Calculated properties

Within HSE06, an N dangling bond (backed by two Si) with added F near the interface of Si3N4 on the polar faces of Al0.25Ga0.75N (4.6 Å into the amorphous Si3N4 from interface 2, the N face, (000-1), of Al0.25Ga0.75N against Si3N4) (remark: one site in one model; the defect moves or rebonds away from this site) is found to have a net spin moment (charge state +1) of 1 μB, a length of the F atom's shortest bond, to N (charge state +1) of 1.441 Å, an intrinsic atomic orbital (IAO) charge of the F atom (charge state +1) of -0.24 e and a largest Hirshfeld spin of one atom, on N (charge state +1) of 0.65 μB. Within HSE06, the O interstitial near the SiO2/4H-SiC(11-20) interface (0.8 Å into the amorphous SiO2 from interface 1, bonded to 2 Si at charge +1, bonded to 2 Si at charge -2) (remark: one site in one model; the defect moves or rebonds away from this site; a charge may be bound only by the small cell) is found to have a net spin moment (charge state +1) of 1 μB, a length of the O atom's shortest bond, to Si (charge state +1) of 1.596 Å, an intrinsic atomic orbital (IAO) charge of the O atom (charge state +1) of -0.90 e and a largest Hirshfeld spin of one atom, on O (charge state +1) of 0.82 μB. Within HSE06, O_i near the a-Al2O3/a-InGa3Zn2O8 interface (6.9 Å into the amorphous InGa3Zn2O8 from interface 2, bonded to 2 O at charge +2, bonded to 1 Ga + 2 In at charge -2) (remark: one site in one model) is found to have a net spin moment (charge state +1) of 1 μB, a length of the O atom's shortest bond, to O (charge state +1) of 1.307 Å, an intrinsic atomic orbital (IAO) charge of the O atom (charge state +1) of -0.15 e and a largest Hirshfeld spin of one atom, on O (charge state +1) of 0.56 μB. Within HSE06, O interstitial near the o-Hf0.5Zr0.5O2(100)/a-SiO2 interface (0.4 Å into the orthorhombic Hf0.5Zr0.5O2 from interface 1, bonded to 1 Hf + 2 O at charge +2, bonded to 1 Hf + 1 Si + 1 Zr at charge -2) (remark: one site in one model; the defect moves or rebonds away from this site) is found to have a net spin moment (charge state 0) of 0.00 μB, a length of the O atom's shortest bond, to Si (charge state 0) of 1.605 Å and an intrinsic atomic orbital (IAO) charge of the O atom (charge state 0) of -0.86 e. Within HSE06, N replacing O near the interface of SiO2 on the polar GaN surfaces (2.0 Å into the amorphous SiO2 from interface 2, the N face, (000-1), of GaN against SiO2, at a site bonded to 1 Ga + 1 Si) (remark: one site in one model) is found to have a net spin moment (charge state +1) of 0.00 μB, a length of the N atom's shortest bond, to O (charge state +1) of 1.478 Å and an intrinsic atomic orbital (IAO) charge of the N atom (charge state +1) of -0.60 e. Within HSE06, nitrogen on the oxygen site near the interface of a-Al2O3 on a-InGaZn4O7 (2.2 Å into the amorphous InGaZn4O7 from interface 1, at a site bonded to 4 Zn) (remark: one site in one model) is found to have a net spin moment (charge state 0) of 1 μB, a length of the N atom's shortest bond, to Zn (charge state 0) of 1.931 Å, an intrinsic atomic orbital (IAO) charge of the N atom (charge state 0) of -1.39 e and a largest Hirshfeld spin of one atom, on N (charge state 0) of 0.69 μB. Within RPBE-D3(0) on r2SCAN+rVV10 geometries, one H atom on free-standing monolayer 1H-MoS2 with one S vacancy in the upper face (at the transition state for passing through) is found to have a net spin moment of 1 μB. Within HSE06, interstitial H near the HfO2/Si(001) interface (0.5 Å into the Si from interface 2, the lower (001) face of Si against HfO2, bonded to 1 O at charge +1, bonded to 2 Hf at charge -1) (remark: one site in one model; its depth differs with its charge) is found to have a net spin moment (charge state -1) of 0.00 μB, a length of the H atom's shortest bond, to Hf (charge state -1) of 1.924 Å and an intrinsic atomic orbital (IAO) charge of the H atom (charge state -1) of -0.24 e. nitrogen vacancy near the a-Al2O3/a-Si3N4 interface (5.2 Å into the amorphous Si3N4 from interface 2, at a site bonded to 3 Si) was studied in HSE06 (remark: one site in one model; the defect moves or rebonds away from this site; its rebonding leaves an atom further out short of a bond), where its net spin moment (charge state +3) equals 0.00 μB and its shortest distance across the vacancy, Si-Si (charge state +3) equals 2.81 Å. Within HSE06, a Si vacancy with added 2 H near the interface of amorphous SiO2 on amorphous InGaZnO4 (1.8 Å into the amorphous SiO2 from interface 1) (remark: one site in one model) is found to have a net spin moment (charge state -2) of 0.00 μB. Within HSE06, a complex of one nitrogen vacancy and 2 hydrogen atoms near the interface of Al2O3 on Al0.25Ga0.75N(0001) (1.5 Å into the Al0.25Ga0.75N from interface 1, the Ga face, (0001), of Al0.25Ga0.75N against Al2O3) (remark: one site in one model; its depth differs with its charge) is found to have a net spin moment (charge state +3) of 0.00 μB. O_i near the a-ZrO2/a-Al2O3 interface (1.2 Å into the amorphous Al2O3 from interface 2, bonded to 1 Al + 1 O + 1 Zr at charge 0, bonded to 2 Al + 1 Zr at charge -2) was studied in HSE06 (remark: one site in one model), where its net spin moment (charge state -1) equals 1 μB, its length of the O atom's shortest bond, to Al (charge state -1) equals 1.901 Å, its intrinsic atomic orbital (IAO) charge of the O atom (charge state -1) equals -0.66 e and its largest Hirshfeld spin of one atom, on O (charge state -1) equals 0.54 μB. C on Si's site with added H near the interface of SiO2 on Si0.75Ge0.25(001) strained to Si (3.5 Å into the Si0.75Ge0.25 from interface 1) was studied in HSE06 (remark: one site in one model), where its net spin moment (charge state +1) equals 0.00 μB. Pt on Si's site near the interface of pseudomorphic Si0.75Ge0.25 on Si(001) (1.9 Å into the Si from interface 1, at a site bonded to 4 Si) was studied in HSE06 (remark: one site in one model), where its net spin moment (charge state +1) equals 1 μB, its length of the Pt atom's shortest bond, to Si (charge state +1) equals 2.348 Å, its intrinsic atomic orbital (IAO) charge of the Pt atom (charge state +1) equals 0.27 e and its largest Hirshfeld spin of one atom, on Pt (charge state +1) equals 0.21 μB. Within HSE06, a near-interface As vacancy at Al2O3 on cation-terminated In0.5Ga0.5As(001) (4.9 Å into the In0.5Ga0.5As from interface 1, the upper cation-terminated (001) face of In0.5Ga0.5As against Al2O3, at a site bonded to 2 Ga + 2 In) (remark: one site in one model) is found to have a net spin moment (charge state +1) of 0.00 μB and a shortest distance across the vacancy, In-In (charge state +1) of 3.06 Å. Within HSE06, the oxygen vacancy with added NH near the interface of amorphous SiO2 on β-Ga2O3(-201) (1.0 Å into the β-Ga2O3 from interface 1) (remark: one site in one model; the passivant doesn't stay bonded at the defect) is found to have a net spin moment (charge state 0) of 0.00 μB.